## (101) surface of α-cristobalite SiO2 with 4.9 Q³ silanols/nm², band of the antisymmetric C-H stretch of CH3 bonded to N (the 3rd highest in wavenumber of 3 such; one mode per cell) at the reacting site after the step Hf-O-H* + SiH(NMe2)3 → Hf-O-SiH(NMe2)2* + HNMe2 (earlier: HfCl4 binds at O-H and loses Cl as HCl, then H2O replaces the grafted group's Cl with OH, releasing HCl (three times)), in-plane cell area of 1.6 nm²
r²SCAN+rVV10 results
remark: the product may have lower forms
mean bond distance of the stretching bonds: 1.098 angstrom
axial component of the bond's Cartesian interatomic force constant: 28.3 eV/Å²